Calculated properties

(0001)-oriented α-Al2O3 with a hydroxylated surface, 15.3 bridge-bonded OH per nm², reaction (O)2Al(OiPr)* + H2O → (O)2Al(OH)* + iPrOH (co-reactant's ligand exchange; following O-H* + AlMe2(OiPr) → O-AlMe(OiPr)* + CH4 and then O-H* + O-AlMe(OiPr)* → (O)2Al(OiPr)* + CH4; the grafted Al is bonded to one Al, two O and one OH of the surface), 1.37 nm² slab cell
functional: r2SCAN+rVV10
Bader charge of the reacting Al atom at the transition state: 2.59 e
Bader charge of the reacting H atom at the transition state: 0.62 e